Computed values

| crystal | case | method | remark | total energy relative to the perovskite end members (0.5 KTaO3 + 0.5 NaTaO3) [meV per formula unit] |
|---|---|---|---|---|
| perovskite cell of 8 KTaO3 units with 4 of its potassium atoms replaced by sodium | single SQS, relaxed to zero stress | r²SCAN+rVV10 | not checked against measurements | 78.0 |